With SOGGA, we obtain for Sr$_{2}$GeS$_{3}$ (space group C2/c, monoclinic) a median energy of the optical transitions of 4.578 eV.
With MACE-MPA-0 (machine-learned potential), we obtain for In$_{2}$Ga$_{2}$BAs$_{5}$ (space group R3m, rhombohedral) ((0001) plane strained biaxially by -3%) an energy relative to the unstrained cell of 17.39 meV/atom and a mean in-plane stress, positive in tension of -3.918 GPa.
Calculations on CoAsO$_{4}$ (space group C2/m, monoclinic) with DFT-PBEsol (remark: doubtful: it includes the strain energy of another functional's geometry) yield a formation energy of -1.14 eV/atom.
Calculations on V$_{2}$NbIr$_{3}$ (space group P4/mmm, tetragonal) with DFT-r2SCAN (remark: without LO-TO splitting) yield a highest zone-center phonon of 297 cm-1.
Calculations on AuGa$_{2}$ (space group Cmce, orthorhombic) with DFT-r2SCAN yield a density of 9.923 g/cm³, a mean distance to the nearest neighbour of 2.633 Å, a lattice constant a of 4.553 Å, a lattice constant b of 6.906 Å, a lattice constant c of 14.32 Å and a mean distance from the Ga site to its 4 nearest neighbours of 2.672 Å.
Calculations on WNbPt2 (space group Cmmm) (on the lattice of WMoPt2) with DFT-r2SCAN yield a mean distance to the nearest neighbour of 2.715 Å and a mean distance from the Nb site to its 12 nearest neighbours of 2.788 Å.
With r²SCAN-L, we obtain for YbScRh$_{2}$Te$_{2}$ (space group P$\bar{4}$m2, tetragonal) (under biaxial strain of +1% in the (001) plane, other dimensions fixed) a density of states within about 0.2 eV of the Fermi level of 0.587 states/eV per atom, an energy relative to the unstrained cell of 2.638 meV/atom and a mean in-plane stress, positive in tension of 2.097 GPa.
With DFT-PBEsol, we obtain for MnAu4 (space group C2/m) (remark: not the ground state) a mean distance from the Mn site to its 12 nearest neighbours of 2.843 Å.